crystal; space group; method; unscreened plasma energy of the conduction electrons [eV]; smallest principal Drude plasma energy ħω_p [eV]; lowest plasmon frequency [eV]; −ε′/ε″ (633 nm); solar-weighted absorptance of an optically thick sample [%]; light transmittance τv of a 10 nm layer [%]
CaPdZn3; Cmcm; r2SCAN; 4.54; 3.94; 11.02; 1.5; 23; 35